Within r2SCAN, Ca2Ga5Sn (space group Cmcm) is found to have a states at the Fermi level of 0.31 per eV per atom. Within r²SCAN+rVV10, rhombohedral La8AsTe4S3 (space group R-3m, no. 166) is found to have a states at the Fermi level of 0.37 per eV per atom. monoclinic TlV2O6 (space group C2/m, no. 12) was studied in r2SCAN, where its states at the Fermi level equals 0.38 per eV per atom. tetragonal Sc2PdCu2 (space group P4/mbm, no. 127) was studied in r2SCAN, where its states at the Fermi level equals 0.76 per eV per atom. Within r²SCAN+rVV10, rhombohedral Ca2PdSi (space group R3m, no. 160) is found to have a states at the Fermi level of 0.58 per eV per atom. Within r2SCAN, CuNi3Se6 (space group R3) is found to have a states at the Fermi level of 0.50 per eV per atom. MnPd8Zn2 (space group Immm) was studied in r2SCAN, where its states at the Fermi level equals 0.51 per eV per atom. Within r2SCAN, Ti2Co2Pt2ZnAl (space group P-4m2) is found to have a states at the Fermi level of 0.34 per eV per atom.